Computed values

r2SCAN ΔSCF on r2SCAN+rVV10 geometries run on bare (-111) surface of monoclinic HfO2, O atom (bonded to H and O, and to Hf of the surface; donating an H bond to O) of intact adsorbed H2O2, adsorbate coverage of 0.76 per nm² (remark: not checked against measurements; at best metastable, as a reacted form is lower; less sure, as electrons probably drifted into a level that the hole pulls down) finished: O 1s binding energy shift relative to the O atom bonded to H and O in gas-phase H2O2 = -2.57 eV, core-hole screening contribution to the O 1s binding-energy shift relative to O bonded to H and O in gaseous H2O2 = -2.73 eV
HSE06 ΔSCF run on a-Al2O3/a-InGa3Zn2O8 stack, O atom (bonded to 1 Al at 1.77 Å, 1 Ga at 1.88 Å and 1 Zn at 1.99 Å; bonded to the added Al; 1.5 Å into the amorphous InGa3Zn2O8 from the interface) at Al on Ga's site (charge 0; 2.1 Å into the amorphous InGa3Zn2O8 from the interface) in a stack (remark: atoms' shifts narrowly missed their lab check; one small model of the interface) finished: O 1s core-level shift with respect to the mean binding energy in the interior of a-InGa3Zn2O8 without the defect = -0.40 eV
LAK ΔSCF on r2SCAN geometries run on monoclinic HfO2(010) between W(110) electrodes with 5.6 more O per nm², O atom (bonded to 2 W at 2.08 to 2.23 Å, 1 Hf at 2.17 Å and 1 La at 2.79 Å; bonded to the added La; 1.7 Å into the monoclinic HfO2(010) from the electrode's outer plane) at La on Hf's site (2.7 Å into the monoclinic HfO2(010) from the electrode's outer plane) in a stack (remark: atoms' shifts narrowly missed their lab check; one small model of the interface; includes a wider rearrangement of the stack; atoms move off their sites; the shift's zero is unsure by a few tenths of an eV) finished: O 1s binding energy shift referenced to the average in defect-free monoclinic HfO2(010) at 3–5.5 Å from the metal = -0.78 eV
r2SCAN ΔSCF run on amorphous In-Zn oxide (In:Zn = 5:1), O atom (of a hydroxyl; neighbours Zn at 2.01 Å (which has 4 O), In at 2.17 Å (5 O); H at 0.968 Å; 0.97 Å from the defect) at interstitial H (charge +1; as a hydroxyl; nearest metals Zn at 2.4 Å, In at 2.7 Å, In at 2.8 Å, In at 3.0 Å and In at 3.5 Å) (remark: a learned potential made the glass; without the cell's charged background, about 0.2 eV higher per unit of positive charge) finished: O 1s core-level binding energy shift relative to the O average in the defect-free film = 1.24 eV
r2SCAN ΔSCF run on rhombohedral LaAlO3 [R-3c], Hf on Al's site next to a vacancy of Al, charge -2, atom: O with 1 Hf at 1.96 Å and 4 La at 2.36 to 2.96 Å, 1.9 Å from the defect (remark: such values missed their lab check) finished: ΔBE(O 1s) vs. defect-free bulk = -0.81 eV, initial-state O 1s binding-energy shift with respect to the pristine crystal = -0.43 eV, screening contribution to the O 1s binding-energy shift with respect to the pristine crystal = -0.38 eV
PBEsol ΔSCF on r2SCAN+rVV10 geometries run on GaN(10-10), with one NH2 on each top Ga and one H on each top N, O atom (in O2; bonded to O, and to Ga of the surface; accepting an H bond from N) of reacted O3 (split into H2NO (with NH2 from the slab, with no bond to the surface) and O2 (on Ga)), coverage 1.01 per nm² (remark: not checked against measurements; other products may be lower) finished: ΔBE(O 1s) vs. O bonded to O in O3(g) = -5.49 eV
PBEsol ΔSCF on r2SCAN+rVV10 geometries run on pristine bixbyite-type In2O3(111), O atom (bonded to Mo) of intact adsorbed MoO2Cl2, adsorbate coverage of 0.56 per nm² (remark: not checked against measurements; at best metastable, as a reacted form is lower; less sure, as electrons probably drifted into a level that the hole pulls down) finished: ΔBE(O 1s) vs. O bonded to Mo in MoO2Cl2(g) = -1.89 eV
PBEsol ΔSCF on HSE06 geometries run on Si(001)–HfSiO4 interface, O atom (bonded to 2 Si at 1.67 to 1.68 Å with an angle of 139°; 1.7 Å from the defect's centre; at the interface) at a Si dangling bond (backed by two Si and one O) (charge 0; spin moment 1 μB; 0.7 Å into the Si from the interface) in a stack (remark: atoms' shifts narrowly missed their lab check; one small model of the interface; the mean of any spin-split line) finished: O 1s core-level shift with respect to the mean binding energy in the interior of a-HfSiO4 without the defect = -0.18 eV
r2SCAN ΔSCF run on amorphous In-Ga-Zn oxide (In:Ga:Zn = 2:3:1), O atom (neighbours Ga at 1.88 Å (which has 5 O), Ga at 1.88 Å (4 O), In at 2.15 Å (6 O), Zn at 2.33 Å (5 O)), defect-free, quenched sample 6 (remark: not checked against measurements; a learned potential made the glass) finished: O 1s core-level binding energy shift relative to the O average in the defect-free film = 0.66 eV
HSE06 ΔSCF on r2SCAN+rVV10 geometries run on amorphous SiO2 with 4.1 Si-CH3 groups/nm², O atom (bonded to H, and to Si of the surface) of intact adsorbed OH, adsorbate coverage of 0.69 per nm² (remark: not checked against measurements; one small patch, and a learned potential made the glass; at best metastable, as a reacted form is lower; a bond of the surface opens) finished: O 1s CLS relative to O coordinated to 2 H in an isolated H2O molecule = -2.53 eV
r2SCAN ΔSCF on HSE06 geometries run on SiO2 on Si(110), O atom (bonded to 2 Si at 1.62 to 1.64 Å with an angle of 135°; 3.7 Å from the defect's centre; 0.2 Å into the amorphous SiO2 from the interface) at interstitial H (charge +1; 1.7 Å into the Si from the interface) in a stack (remark: atoms' shifts narrowly missed their lab check; one small model of the interface) finished: O 1s core-level shift with respect to the mean binding energy in the interior of a-SiO2 without the defect = -0.51 eV
r2SCAN ΔSCF on r2SCAN+rVV10 geometries run on (0001)-oriented hexagonal La2O3 with a hydroxylated surface carrying 10.0 OH sites per nm², surface O atom (bonded to 3 La, and to Mo of the adsorbate; 0.3 Å below the adsorbate-free surface's top heavy atom) beside intact adsorbed MoF6, adsorbate coverage of 0.83 per nm² (remark: its lab check passed, but had no case like this; one of several forms of this termination; the surface is metastable, as it has a lower form; the substrate's O line converged slowly; a bond of the surface opens; a little less sure, as it converged slowly) finished: E_B(O 1s) − E_B(substrate O 1s) = 3.17 eV, final-state (screening) contribution to the O 1s binding energy shift from the substrate line = 0.26 eV
PBEsol ΔSCF on HSE06 geometries run on nitrided SiO2 on the polar faces of 4H-SiC, O atom (bonded to 2 Si at 1.65 Å with an angle of 134°; 1.5 Å from the defect's centre; 0.9 Å into the amorphous SiO2 from the interface at the Si face (0001) of 4H-SiC) at an O vacancy with added H (charge 0; spin moment 1 μB; 1.6 Å into the amorphous SiO2 from the interface at the Si face (0001) of 4H-SiC) in a stack (remark: atoms' shifts narrowly missed their lab check; one small model of the interface; the mean of any spin-split line; a lower structure may be missing) finished: O 1s core-level shift with respect to the mean binding energy in the interior of a-SiO2 without the defect = -0.74 eV
PBEsol ΔSCF on r2SCAN geometries run on zircon (ZrSiO4), vacancy on the Zr sublattice complexed with interstitial H, charge -1, atom: O with 1 H at 0.98 Å, 1 Si at 1.64 Å and 1 Zr at 2.31 Å, 1.0 Å from the defect (remark: such values missed their lab check) finished: ΔBE(O 1s) vs. defect-free bulk = 1.22 eV
RPBE ΔSCF on r2SCAN+rVV10 geometries run on bare Pt(111), O atom (in O2; bonded to O, and to Pt of the surface) of reacted O3 (split into O2 (on Pt) and O (on Pt)), coverage 0.94 per nm² (remark: not checked against measurements; other products may be lower) finished: O 1s XPS BE shift (ref. O bonded to O in O3 gas, adsorbate-free surface WF added) = -5.38 eV
HSE06 ΔSCF run on (100)-oriented orthorhombic Hf0.5Zr0.5O2 on amorphous SiO2, O atom (bonded to 1 Si at 1.66 Å, 1 Al at 1.84 Å and 1 Zr at 2.24 Å; bonded to the added Al; 0.1 Å into the orthorhombic Hf0.5Zr0.5O2 from the interface) at an O vacancy with 2 Al in place of Zr and Hf beside it (charge 0; 1.2 Å into the orthorhombic Hf0.5Zr0.5O2 from the interface) in a stack (remark: atoms' shifts narrowly missed their lab check; one small model of the interface; the alloy is an ordered stand-in) finished: ΔE_B(O 1s) relative to the mean defect-free o-Hf0.5Zr0.5O2 line = 1.27 eV
PBEsol ΔSCF on HSE06 geometries run on amorphous Al2O3 on bixbyite In2O3(001), O atom (bonded to 3 Al at 1.82 to 1.97 Å; 3.2 Å from the defect's centre; 2.3 Å into the amorphous Al2O3 from the interface) at an O vacancy with added Cl (charge +1; 2.1 Å into the amorphous Al2O3 from the interface) in a stack (remark: atoms' shifts narrowly missed their lab check; one small model of the interface; includes a wider rearrangement of the stack) finished: O 1s core-level shift relative to the same atom in the defect-free structure = 0.46 eV, contribution of initial-state effects to the oxygen 1s XPS shift compared with the same atom without the defect = 0.47 eV, contribution of final-state screening to the oxygen 1s XPS shift compared with the same atom without the defect = -0.01 eV
r2SCAN ΔSCF run on amorphous In-Ga-Zn oxide (In:Ga:Zn = 5:1:3), O atom (neighbours Zn at 1.95 Å (which has 3 O), In at 2.10 Å (5 O), In at 2.28 Å (6 O), In at 2.32 Å (5 O); 2.02 Å from the defect) at an O vacancy holding one H (charge +1; as H on metal; the missing O was bonded to 2 In and 2 Zn; nearest metals Zn at 1.9 Å, Zn at 2.0 Å, In at 2.2 Å, In at 2.4 Å and Ga at 3.3 Å) (remark: not checked against measurements; a learned potential made the glass; without the cell's charged background, about 0.2 eV higher per unit of positive charge) finished: O 1s core-level binding energy shift relative to the O average in the defect-free film = -0.06 eV
PBEsol ΔSCF on r2SCAN+rVV10 geometries run on adsorbate-free β-Si3N4(0001), O atom (bonded to C; O-C 1.16 Å) of intact adsorbed dicobalt hexacarbonyl tert-butylacetylene, adsorbate coverage of 0.67 per nm² (remark: not checked against measurements; the surface is metastable, as it has a lower form; partly dissociated, with a bond stretched by over 18%; at best metastable, as a reacted form is lower; a bond of the surface opens) finished: core-level O 1s binding-energy shift (relative to O bonded to C in gaseous CCTBA) = -1.86 eV
HSE06 ΔSCF run on a-HfO2/a-InGaZnO4 stack, O atom (bonded to 1 Ga at 1.82 Å, 1 Hf at 2.01 Å and 1 In at 2.19 Å; 2.2 Å from the defect's centre; 0.9 Å into the amorphous InGaZnO4 from the interface) at an O vacancy (charge 0; 0.9 Å into the amorphous InGaZnO4 from the interface) in a stack (remark: atoms' shifts narrowly missed their lab check; one small model of the interface) finished: O 1s core-level shift with respect to the mean binding energy in the interior of a-InGaZnO4 without the defect = -0.52 eV
LAK ΔSCF on r2SCAN geometries run on amorphous indium-gallium oxide (2:1 In:Ga), O atom (neighbours Ga at 1.95 Å (which has 4 O), In at 2.23 Å (6 O), In at 2.24 Å (5 O), In at 2.35 Å (6 O); 2.42 Å from the defect) at an O vacancy (charge 0; the missing O was bonded to 2 In and 1 Ga; nearest metals In at 1.9 Å, In at 2.1 Å, Ga at 2.2 Å, In at 3.6 Å and In at 3.6 Å) (remark: not checked against measurements; a learned potential made the glass; it may ionize in a larger cell) finished: O 1s core-level binding energy shift relative to the O average in the defect-free film = 0.07 eV
r2SCAN ΔSCF run on amorphous InGaZnO_x (In/Ga/Zn molar ratio 10/1/1), O atom (neighbours In at 2.13 Å (which has 4 O), In at 2.21 Å (5 O), In at 2.38 Å (6 O), In at 2.40 Å (5 O); 2.5 Å from the defect) at an O vacancy (charge +2; the missing O was bonded to 4 In; nearest metals In at 2.3 Å, In at 2.5 Å, In at 2.5 Å, In at 3.1 Å and In at 3.6 Å) (remark: not checked against measurements; a learned potential made the glass; without the cell's charged background, about 0.2 eV higher per unit of positive charge) finished: O 1s core-level binding energy shift relative to the O average in the defect-free film = 0.42 eV
PBEsol ΔSCF on r2SCAN geometries run on slab of orthorhombic Hf0.5Zr0.5O2 between the (001) faces of two tungsten electrodes, with a further 6.0 O atoms per square nanometre, O atom (bonded to 1 Si at 1.70 Å, 2 Hf at 2.19 to 2.28 Å and 1 Zr at 2.33 Å; bonded to the added Si; 4.4 Å into the orthorhombic Hf0.5Zr0.5O2 from the electrode's outer plane that the polarization points towards) at Si on Zr's site (3.5 Å into the orthorhombic Hf0.5Zr0.5O2 from the electrode's outer plane that the polarization points towards) in a stack (remark: atoms' shifts narrowly missed their lab check; one small model of the interface; the stack has a lower, rebuilt form; atoms move off their sites; the shift's zero is unsure by a few tenths of an eV) finished: O 1s core-level binding energy shift, referenced to the mean line 3 to 5.5 Å from the metal in orthorhombic Hf0.5Zr0.5O2 without the defect = 1.63 eV, initial-state part of the O 1s shift (relative to the mean line 3 to 5.5 Å from the metal in the orthorhombic Hf0.5Zr0.5O2 without the defect) = 1.14 eV, final-state (screening) part of the O 1s shift (relative to the mean line 3 to 5.5 Å from the metal in the orthorhombic Hf0.5Zr0.5O2 without the defect) = 0.49 eV
LAK ΔSCF on r2SCAN geometries run on amorphous InGaZnO_x (In/Ga/Zn molar ratio 1/3/6), O atom (neighbours Zn at 1.90 Å (which has 3 O), Zn at 1.95 Å (4 O), Zn at 1.98 Å (4 O), Zn at 2.04 Å (4 O); 2.84 Å from the defect) at interstitial H (charge -1; as H on metal; nearest metals Zn at 1.6 Å, Zn at 1.7 Å, Zn at 2.8 Å, Zn at 2.8 Å and Ga at 2.9 Å) (remark: not checked against measurements; a learned potential made the glass; usually not the lowest form at this charge; includes a lasting rearrangement of the glass; without the cell's charged background, about 0.2 eV higher per unit of positive charge) finished: O 1s core-level binding energy shift relative to the O average in the defect-free film = -0.93 eV